Simulation summary

GaN (gallium(III) nitride), Mn(Ga), charge +2, spin 1, about C3v symmetry, nucleus: Ga with 4 N at 1.93 to 2.04 Å, 3.21 Å from the atom with the most spin, mean of 3 alike / r2SCAN on HSE06 geometries / nuclear quadrupole coupling constant (NQCC) of gallium-69 28.0 MHz / local spin population from Voronoi analysis 0.009 electrons